compound  case  functional  remark  harmonic normal-mode frequency [cm⁻¹]
otherwise H-passivated (110) surface of Si  band of the Si-H stretch of SiH bonded to Ge and two Si (one mode per cell) at the reacting site after the step SiH2Cl2(g) → SiHCl2* + H* (at two bonded surface atoms (bare Ge and bare Ge)), A_cell = 1.3 nm²  rev-vdW-DF2  the product may have lower forms  2084
hydroxylated α-cristobalite SiO2(101) (single silanols, 4.9 OH/nm²)  band of the O-H stretch of weakly hydrogen-bonded OH bonded to Hf and Si (one mode per cell) at the reacting site after the step O-HfCl3* + N2H4 → O-HfCl2(NHNH2)* + HCl (earlier: HfCl4 binds at O-H and loses Cl as HCl), A_cell = 1.6 nm²  PBEsol  such values missed their lab check in r2SCAN+rVV10; the product may have lower forms  3431